ScZr2N2 (space group #71)
functional: DFT-r2SCAN
mass density: 5.84 g/cm³
energy relative to competing phases: 107 meV/atom
cohesive energy (E_coh): 6.60 eV/atom
DOS at the Fermi level: 0.57 per eV per atom

LiMg3VO5 (space group #8)
functional: r2SCAN+U
mass density: 3.82 g/cm³
energy relative to competing phases: 12 meV/atom

La8Ge5Bi (space group I-4)
functional: DFT-PBEsol
mass density: 6.92 g/cm³
energy relative to competing phases: 4 meV/atom
DOS at the Fermi level: 0.71 per eV per atom

PtTe2 (space group P-3m1)
functional: optB86b-vdW
mass density: 9.96 g/cm³
energy relative to competing phases: -72 meV/atom
DOS at the Fermi level: 0.46 per eV per atom
measured: density 9.8 g/cm³ (CdI2 type, single crystal, slightly Pt-deficient, trace S, hydrostatic weighing)